DFT results

According to r²SCAN, sulfur diffusion along the (10-11)[1-210] symmetric tilt grain boundary in hexagonal close-packed ruthenium (remark: this method missed its lab check) has a S_Ru–V_Ru pair migration barrier along [1-210] of 2.00 eV, a S_Ru–V_Ru pair migration barrier along [10-1-2] of 2.70 eV, a barrier to sulfur migration by an interstitial or interstitialcy mechanism along [1-210] of 1.10 eV and a barrier to sulfur migration by an interstitial or interstitialcy mechanism along [10-1-2] of 2.67 eV.